tetragonal Sc5RhAu4 (space group P4/mmm)
functional: hybrid DFT (HSE06)
computed band gap: 0.00 eV

RuNiCo4 (space group C2/m)
functional: HSE03
computed band gap: 0.00 eV